| compound | symmetry | system | method | remark | result |
|---|---|---|---|---|---|
| the aqueous conversion of [Hf(C2H5O2)(OH)3(H2O)] (distorted octahedral, singlet, ligand bound by 1 alcohol O and 1 alcohol OH, protonated at coordinated alcohol O) to [Hf(C2H6O2)(OH)4(H2O)] (octahedral, singlet, ligand bound by 1 alcohol OH, protonated at alcohol O and coordinated alcohol O) | - | balanced by liquid water; ligand, in any protonation state: ethylene glycol | LC-ωPBE-D3(BJ)/SMD//B3LYP-D4 with no outer waters | not checked against measurements | standard Gibbs energy change at 25 °C 15.9 kJ/mol |
| the gas-phase reaction La(iPrCp)3 + H2O → La(iPrCp)2(OH) + iPrCpH | - | - | r²SCAN-D4//PBE0-D3(BJ) | not checked against measurements | reaction enthalpy at 298 K 42.3 kJ/mol |
| silylation channel of the gas-phase WOCl4 + SiHCl3 reaction leading to WO(SiCl3)Cl3 + HCl | - | - | CCSD(T)//ωB97X-D3(BJ) | not checked against measurements; its basis overbinds saddles with such heavy atoms, so the barrier is probably too low | activation enthalpy at 298 K (from separated reactants, singlet path) 152.1 kJ/mol |
| rocksalt Al0.75Sc0.25N co-doped with 2.08% Mg on the cation sublattice and 2.08% O on the anion sublattice | - | fully relaxed, single Al35Sc12MgN47O SQS | HSE06 on r²SCAN+rVV10 geometries | not checked against measurements | highest filled level relative to the wurtzite phase's (aligned at the anions) 1.00 eV; lowest empty level relative to the wurtzite phase's (aligned at the anions) -0.62 eV |
| gas-phase dissociation PdCp(NH2) → PdCp + NH2 | - | - | ωB97M-V//ωB97X-D3(BJ) | not checked against measurements; a structure keeps a stray imaginary mode | bond dissociation energy at 0 K 2.07 eV |
| a-Si3N4 with 4.3 NH2/nm² and 4.3 NH/nm² | - | reaction [C2H3O2]* + MoO2Cl2 → Cl* + [C2H3O2]MoO2Cl at a full inhibitor layer of acetic acid (bound by AcOH + NH2* → C2H3O2* + NH3; 4.3 per nm²), less one molecule per cell,, cell footprint 1.16 nm² | optB88-vdW//r²SCAN+rVV10 | not checked against measurements; its edge-sharing tetrahedra may be unusually reactive; one patch of a glass that a learned potential made; the slab has a lower form | reaction energy (from the separated reactants to the adsorbed products) -0.11 eV; reaction energy (from the separated reactants to the separated products) 0.29 eV |
| Ne–Ta pair (neutral atoms, isolated) | - | b = 0 trajectory on the lowest electronic state found, as a function of relative translational energy | scalar-relativistic PBE0 | not checked against measurements; lacks spin-orbit coupling, which matters here | distance of closest approach (at 1 eV) 2.032 Å; distance of closest approach (at 3 eV) 1.747 Å; distance of closest approach (at 10 eV) 1.466 Å; distance of closest approach (at 30 eV) 1.215 Å; distance of closest approach (at 100 eV) 0.939 Å; distance of closest approach (at 300 eV) 0.715 Å |
| amorphous WO3 surface bearing 4.1 OH groups per square nanometer, a model of the native oxide on W metal | - | reaction [C2H3O2]* + HfCl4 → Cl* + [C2H3O2]HfCl3 at a full inhibitor layer of acetic acid (bound by AcOH + OH* → C2H3O2* + H2O; 3.4 per nm²), less one molecule per cell,, surface cell area 1.46 nm², p = 10 Pa | transition-state theory on HSE06-D3(BJ)//r²SCAN+rVV10 | not checked against measurements; a structure isn't fully relaxed; from a constrained structure, not a true saddle; in the adsorbed product the ligand only bridges to the surface; one patch of a glass that a learned potential made; with estimated vibrations | log10 of the net rate per site in s⁻¹, ignoring competing reactions (150 °C) -4.4; log10 of the net rate per site in s⁻¹, ignoring competing reactions (250 °C) -1.1; log10 of the net rate per site in s⁻¹, ignoring competing reactions (350 °C) -0.2 |
| clean CoO(100) slab | - | ligand transfer O* + SF4 → O-SF3* + F*, which hands F to a top Co atom (originally bonded to 5 O), simulation cell with a 1.42 nm² cross-section parallel to the surface | HSE06-D3(BJ)//r²SCAN+rVV10 | not checked against measurements; a higher saddle may lie on the way; a surface atom is also pulled from its site | activation barrier (from the adsorbed state) 1.44 eV |
| amorphous ternary oxide containing indium and gallium in a mole ratio of 1 to 2 | - | In atom (with a share of the trapped electrons; neighbours O at 2.14, 2.18, 2.19, 2.22 and 2.38 Å; nearest metal Ga at 2.68 Å; 1.9 Å from the defect) at an O vacancy (charge 0; the missing O was bonded to 2 In and 2 Ga; nearest metals Ga at 1.5 Å, In at 1.9 Å, In at 2.3 Å, Ga at 2.5 Å and Ga at 3.4 Å) | HSE06 on r²SCAN geometries | such values missed their lab check, which had only other elements; a learned potential made the glass | quadrupole coupling C_Q of ¹¹⁵In -280 MHz; field-gradient asymmetry η 0.51 |
| Si(001)-2x1 with a chemisorbed H layer | - | band of the Ge-H stretch of GeH bonded to three Si (one mode per cell) at the reacting site before the step BH3(g) + H* → BH2* + H2(g) (at a surface Ge atom next to Si), cell covering 2.4 square nanometres | DFT (PBEsol) | - | mean length of the stretching bonds 1.546 Å |
| ZnF2 (110) surface | - | reaction Zn(OCH3)* + F* + CH3OH(g) → Zn(OCH3)2* + HF(g) at a top Zn atom (originally bonded to 5 F), simulation cell with a 1.65 nm² cross-section parallel to the surface | RPBE//r²SCAN+rVV10 | not checked against measurements | reaction energy of the ligand's uptake 0.48 eV |
| Zn-doped, O-deficient tetragonal HfO2 (P42/nmc) with Zn on 9.38% of cation sites and compensating vacancies on 4.69% of O sites | - | fully relaxed, single Hf29Zn3O61 SQS | DFT (PBEsol) | not checked against measurements; the tetragonal cell is distorted, and is tetragonal only on average | shortest edge of the pseudocubic cell 5.062 Å; middle edge of the pseudocubic cell 5.073 Å; longest edge of the pseudocubic cell 5.094 Å |
| Si27C18O45H54 model of organosilicate glass (SiCOH) with a methyl-to-silicon ratio of 2:3 | - | reaction Si-O + HBr → Si-Br + H-O of one molecule with one Si-O bond, attack on Si bonded to 3 O and 1 C, cleaving one typical 1.62 Å bond to O that bridges 2 Si at 150° | PBE0-D3(BJ) on r²SCAN+rVV10 geometries | the same calculation in r2SCAN+rVV10 missed its lab check on reaction energies; the glass is a bond-switching model | reaction energy (from the free gas and the empty glass, negative if favourable) 0.55 eV |
| B1-phase AlN with Ca occupying 8.33% and Hf occupying 8.33% of cation sites | - | fully relaxed, single Al40Ca4Hf4N48 SQS | r²SCAN+rVV10 | - | mean Bader charge of Al 2.53 e; mean Bader charge of Hf 2.40 e; mean Bader charge of Ca 1.38 e; mean Bader charge of N -2.42 e |
| an extra K atom in hydrogenated amorphous silicon carbonitride (SiCN:H) with 21% H | - | charge +1, mean over cells' lowest sites | DFT (r2SCAN) | this method missed its lab check; the glass is a bond-switching model; the guest binds to a flaw of the glass in some cells | distance from K to its nearest atom 2.58 Å |
| an isolated pair of neutral Ti and Cr atoms | - | lowest electronic state found, spin-unrestricted | scalar-relativistic r²SCAN | - | expectation value of S² (0.2 Å apart) 2.00; expectation value of S² (0.25 Å apart) 2.01; expectation value of S² (0.3 Å apart) 2.01; expectation value of S² (0.35 Å apart) 2.01; expectation value of S² (0.4 Å apart) 2.01; expectation value of S² (0.45 Å apart) 2.01 |
| amorphous oxide with a metal composition of In:Ga:Zn = 1:4:1 | - | O vacancy holding one H (charge 0; as H on metal; the missing O was bonded to 1 In, 1 Ga and 2 Zn; nearest metals Zn at 1.7 Å, Zn at 1.9 Å, Ga at 2.2 Å, In at 2.4 Å and Ga at 3.5 Å) | hybrid DFT (HSE06) | not checked against measurements; a learned potential made the glass | energy relative to the mean of the two neighbouring charge states (positive if this form is never stable) 1.22 eV |
| Br adlayer on the Rh(111) surface | - | 1.01 nm² of surface per periodic cell | rev-vdW-DF2 | lies above a mixture of thinner and denser layers in rev-vdW-DF2 | mean formation energy per adsorbate (9.9 per nm², against Br2(g)) -1.36 eV |
| indium gallium zinc oxide (ZnInGaO4) | R3m | As_Zn defect, ordered approximant, 1e20 defects/cc, each with charge +3, excl. free-carrier scattering, directional avg. | PBEsol (partly with r²SCAN force constants) + T-matrix and Boltzmann transport | the same calculation in r2SCAN missed its lab check on dopants that give free carriers; the defect's scattering is probably a little low; the real, disordered material conducts heat much less well; probably a little high, from the phonon mesh | reduction of the lattice thermal conductivity at 300 K 29 %; added thermal resistivity at 300 K 17 m K/kW |
| electron-impact ion-pair formation from gas-phase Si(SiH3)F2 giving Si(SiH3)F⁺ and F⁻ | - | - | B2GP-PLYP-D3(BJ)//ωB97X-D3(BJ) | not checked against measurements | thermochemical threshold energy at 0 K 10.19 eV |
| bare Pt(111) surface | - | reaction Hf(NMe2)4 → Hf(NMe2)3* + NMe2* (Hf(NMe2)4 = tetrakis(dimethylamido)hafnium) at a full inhibitor layer of acetylacetone (enol) (bound by Hacac → C5H7O2* + ½ H2; 2.4 per nm²), surface cell area 1.67 nm², p = 10 Pa | transition-state theory on optB88-vdW//r²SCAN+rVV10 | not checked against measurements; from a constrained structure, not a true saddle; other bonds change too; the inhibitors move aside, over an unknown barrier; the product can fall back, so it assumes a further step that takes 1 s; with estimated vibrations | log10 of the net rate per site in s⁻¹, ignoring competing reactions (150 °C) -14.6; log10 of the net rate per site in s⁻¹, ignoring competing reactions (250 °C) -14.7; log10 of the net rate per site in s⁻¹, ignoring competing reactions (350 °C) -15.3 |
| tungsten (W) | Im-3m | In_W defect | r²SCAN + defect scattering theory | spin-orbit coupling would change it | residual resistivity in the dilute limit 9.69 μΩ cm per at.% |
| gaseous Cl2 | - | name: chlorine | ωB97M-V without VV10//ωB97X-D3(BJ) | - | dipole moment 0.00 D; mean static electronic polarizability 4.62 Å³ |
| bare Ru(0001) surface | - | reaction NMe3 → C3H8N* + H* (by C-H scission; NMe3 = trimethylamine), surface cell area 1.01 nm², p = 10 Pa | transition-state theory on r²SCAN+rVV10 | this method missed its lab check on sticking probabilities; assumes that the H is carried off | log10 of the net rate per site in s⁻¹, ignoring competing reactions (150 °C) 4.5; log10 of the net rate per site in s⁻¹, ignoring competing reactions (250 °C) 4.5; log10 of the net rate per site in s⁻¹, ignoring competing reactions (350 °C) 4.4; log10 of the net rate per site in s⁻¹, ignoring competing reactions (450 °C) 4.4 |
| TiN(100) (clean surface) | - | reaction [C5H4N]* + Ru(tmm)(CO)3 → [C5H4N]Ru(tmm)(CO)2* + CO (Ru(tmm)(CO)3 = tricarbonyl(trimethylenemethane)ruthenium) at a full inhibitor layer of pyridine (bound by pyridine → C5H4N* + ½ H2; 4.5 per nm²), cell footprint 1.78 nm² | rev-vdW-DF2//r²SCAN+rVV10 | not checked against measurements; from a constrained structure, not a true saddle | transition-state energy (relative to the separated reactants) 6.52 eV |
| [Ir(OH)3(H2O)3]⁺(aq) | - | octahedral, S = 1/2 | ωB97M-V/SMD//B3LYP-D4 with no outer waters | - | lowest Wiberg bond order from Ir to hydroxide 0.62; highest Wiberg bond order from Ir to hydroxide 0.75; lowest Wiberg bond order from Ir to water 0.28; highest Wiberg bond order from Ir to water 0.39 |
| OH-terminated amorphous Al2O3 (7.2 OH nm⁻²) | - | reaction Mo(CO)6 → Mo(CO)5* + CO at a full inhibitor layer of butylamine (bound by BuNH2 + OH* → C4H10N* + H2O; 3.6 per nm²), less one molecule per cell,, cell footprint 1.11 nm² | ωB97M-V//r²SCAN+rVV10 | not checked against measurements; one patch of a glass that a learned potential made; the slab has a lower form | reaction energy (from the separated reactants to the adsorbed products) 0.23 eV |
| cubic GaP | - | Tc-on-Ga substitution, total magnetic moment 1 μB for q = +1 and 0 μB for q = 0 | HISS | such barriers missed their lab check, and real ones can be far lower | classical capture barrier from the configuration-coordinate curves (hole capture at charge 0) 0.17 eV; Marcus capture barrier (hole capture at charge 0) 0.15 eV |
| gas-phase reaction Ga(OEt)3 → GaH(OEt)2 + MeCHO | - | - | ωB97M(2)//PBE0-D3(BJ) | not checked against measurements | activation enthalpy at 298 K (one step) 154.2 kJ/mol |
| H⁺ release from [Ce(C2HO4)(H2O)7]²⁺ yielding [Ce(C2O4)(H2O)6]⁺ + H2O in water | - | ligand, in any protonation state: oxalate | ωB97M-V/SMD//B3LYP-D4 with 12 explicit outer waters | this method missed its lab check; the method's mean absolute error on like measurements is 1.6 log units | pKa at 25 °C 2.1; standard Gibbs energy of reaction at 25 °C 12.2 kJ/mol |
| anatase (titanium dioxide) | - | Fe_Ti defect, charge state +2, S = 2, approximately Cs symmetry | DD-PBE0 on HSE06 geometries | a lower, rearranged state exists | net spin on all the Fe atoms 2.51 electrons; net spin on all the O atoms 1.50 electrons; net spin on all the Ti atoms -0.01 electrons |